Computed values

| crystal | case | method | remark | E_seg at the most stable segregation site, relative to a substitutional site in bulk Al3Sc (negative if bound) [eV] |
|---|---|---|---|---|
| P-for-Sc substitution at the CSL interface of Al3Sc(111) and WC-type TaN(0001) (Ta-terminated) | one solute atom per 0.87 nm², with TaN strained -1.6% and -1.6% to fit a 1:4 surface-cell match at 0° rotation | PBEsol | not checked against measurements; an idealized interface, with no sites tried inside the TaN | -1.34 |
| Ti substituting for Al at the Σ11 (113)[1-10] symmetric tilt grain boundary in L12 Al3Sc | one solute atom per 1.11 nm² | r2SCAN | not checked against measurements | -0.29 |
| substitutional Mn (for Al) at the Al3Sc(111)/Si-terminated cubic SiC(111) (3C) coincidence interface | one solute atom per 1.16 nm², with SiC strained 4.1% and 4.1% to fit a 4:13 surface-cell match at 13.9° rotation | r2SCAN | not checked against measurements; an idealized interface, with no sites tried inside the SiC | -0.38 |
| Co substituting for Sc at the coincidence interface of Al3Sc(111) with Ti-terminated TiN(111) | one solute atom per 0.87 nm², matched at 1:4 surface cells, rotated by 0°, TiN strained by -3.4% and -3.4% | PBEsol | not checked against measurements; an idealized interface, with no sites tried inside the TiN | -0.98 |